Computed values

InAl2N3 (space group P3m1, #156) by GW (G0W0@PBE) -> calculated minimum direct band gap 2.294 eV
WNi2 (space group I4/mmm, #139) by rSCAN -> calculated E_gap 0.00 eV